Calculated properties

Nb₂RhPt₆ [C2/m] | r²SCAN | bulk modulus K 261 GPa
VBO₄ [I4̄] | r²SCAN | bulk modulus K 20 GPa
MnIn₁₂ [Im3̄] | r²SCAN | bulk modulus K 43 GPa
Gd₂CBr [P6₃/mmc] | r²SCAN | bulk modulus K 72 GPa
Ba₃Fe₂IrO₉ [P3̄m1] | r²SCAN+U | bulk modulus K 141 GPa
LaZrTiIr₂ [I4̄m2] | r²SCAN | bulk modulus K 136 GPa
Mn2FeInN [P4/mmm] | r²SCAN | bulk modulus K 121 GPa
WCoP8 [P-31c] | r²SCAN | bulk modulus K 160 GPa
C2H12ClNNa2O8P2 [P21/m] | r²SCAN+rVV10 | bulk modulus K 30 GPa
FeZnGe [Pmmm] | r²SCAN | bulk modulus K 94 GPa
YSc₃Ni₄ [R3̄m] | r²SCAN | bulk modulus K 95 GPa
SrScPt₂Zn₂ [P3̄m1] | r²SCAN | bulk modulus K 78 GPa
TaIrAl [P6̄2m] | r²SCAN | bulk modulus K 235 GPa
Y3PdGa5 [P-62m] | r²SCAN | bulk modulus K 92 GPa
C₉H₁₆N₂O₃ [P1̄] | r²SCAN+rVV10 | bulk modulus K 15 GPa
IrPdZnGa [P4mm] | r²SCAN | bulk modulus K 198 GPa
Ti₆CoSn₂ [P6̄2m] | r²SCAN | bulk modulus K 118 GPa
Sc4Rh5Zn [P4/mmm] | r²SCAN | bulk modulus K 157 GPa
CoNiIrGa [F4̄3m] | r²SCAN | bulk modulus K 212 GPa
TiTa₂B₄ [Immm] | r²SCAN | bulk modulus K 286 GPa
ordered InAs₀.₂₅P₀.₇₅ [Amm2] | r²SCAN+rVV10 | bulk modulus K 68 GPa
Fe₅CoAl₆ [P2/m] | r²SCAN | bulk modulus K 120 GPa
Y₂Pd₃AuGa₄ [P4̄m2] | r²SCAN | bulk modulus K 115 GPa
Ba₂Re₆S₁₁ [R3̄c] | r²SCAN | bulk modulus K 62 GPa
SrB₂Se₄ [Cc] | r²SCAN | bulk modulus K 31 GPa
SrRhIr₂Ga₄ [R3̄m] | r²SCAN | bulk modulus K 107 GPa
GdBiO₃ [Cm] | r²SCAN | bulk modulus K 61 GPa
Sc2Fe2Al [Immm] | r²SCAN | bulk modulus K 84 GPa
HfZrC [P3m1] | r²SCAN | bulk modulus K 136 GPa
Sr₂Pd₂Ag₃ [C2/m] | r²SCAN | bulk modulus K 62 GPa
Fe₁₄O₁₅ [P1̄] | r²SCAN+U | bulk modulus K 170 GPa
Sr₂Rh₄InAs₃ [P4̄m2] | r²SCAN | bulk modulus K 116 GPa